Formula	Symmetry	System	Theory	Result
Hf3 Mg3 Ni1 Pd5	Cmm2	at 4 GPa	DFT-PBEsol	density of electronic states g(E) within roughly 0.4 eV on either side of the Fermi level 0.599 states/eV per atom
N6 Ta3 Ti1 V2	P$\bar{6}$	-	r²SCAN+SOC	density of electronic states g(E) within roughly 0.4 eV on either side of the Fermi level 0.169 states/eV per atom
Pd1 Si1 Ta1	Pnma	-	DFT-PBEsol	density of electronic states g(E) within roughly 0.4 eV on either side of the Fermi level 0.520 states/eV per atom; Hill-averaged shear modulus G$_{H}$ 89.63 GPa; aggregate Young's modulus Y (VRH) 237.3 GPa; ν$_{VRH}$ 0.324; polycrystalline longitudinal elastic wave velocity v$_{l}$ 5.388 km/s; aggregate shear-wave velocity V$_{S}$ 2.752 km/s
Ag1 Ga1 Ti1	Amm2	-	WC	density of electronic states g(E) within roughly 0.4 eV on either side of the Fermi level 0.787 states/eV per atom